Simulation summary

formula  system  theory  shortest bond length from Cu to the ligand's ring N [Å]  longest bond length from Cu to the ligand's ring N [Å]  shortest Cu–O(water) distance [Å]  greatest copper–oxygen bond length to an aqua ligand [Å]
dication [Cu(C₃H₄N₂)₃(H₂O)₂]²⁺ in water  square pyramidal, doublet, ligand bound by 3 ring N, protonated at ring N ×3; ligand, in any protonation state: imidazole  B3LYP-D4/C-PCM with no outer waters  1.986  2.004  2.097  2.324